We ran PBE+D3(BJ) on TeSe (space group P3221, No. 154) (remark: without LO-TO splitting) and found that its highest Γ-point phonon frequency is 176 1/cm.

When ordered WSnS3.5Se0.5 (space group Cm, No. 8) is calculated with PBE+D3(BJ), the density ρ is 6.075 g/cm^3, the mean nearest-neighbor separation is 2.446 Å, the lattice constant a is 24.01 Å, the b lattice parameter is 3.360 Å, the lattice constant c is 6.340 Å and the lattice angle β of the conventional cell is 103.8 °.

When SnTiPb2O6 (space group I4/m, No. 87) is calculated with GGA-PBE, the calculated lowest direct band-gap energy E_dir is 2.187 eV.

When GaCrF5 (space group Immm, No. 71) is calculated with MACE-MPA-0 (machine-learned potential) (remark: without LO-TO splitting), the highest Γ-point phonon frequency is 569 1/cm.